{"formula": "fcc Rh(111)/bcc Nb(110)/fcc Rh(111) sandwich with 4 atomic layers of Nb", "case": "stacking sequence from the bottom, 11:9:11 surface-cell match, coherency strain at most 0.4%, relative azimuthal rotation of close-packed rows between neighbours 5° then 5°, untwinned leads of identical orientation", "xc": "r²SCAN", "remark": "an idealized interface", "net Bader charge per area of the lower Rh [e/nm²]": -5.9, "net Bader charge per area of the Nb [e/nm²]": 11.8, "net Bader charge per area of the upper Rh [e/nm²]": -5.9}